Simulation summary

formula	system	functional	remark	migration volume ΔVm = ∂Em/∂P [Å³]	lowest slope of migration energy vs. tensile biaxial strain in the (111) plane among hop orientations [meV/%]	highest slope of migration energy vs. tensile biaxial strain in the (111) plane among hop orientations [meV/%]	lowest (signed) strain coefficient of the migration energy among orientations, under uniaxial tension along [100] [meV/%]	upper limit over orientations of the slope of hopping barrier versus tensile strain, uniaxial loading along [100] [meV/%]
face-centered cubic gold	diffusion of the Ag_Au-V_Au complex, path: the lowest for long-range travel	DFT-r2SCAN	a rival form or path lies close; the same calculation in PBEsol missed its lab check	2.9	-27	-4	-47	21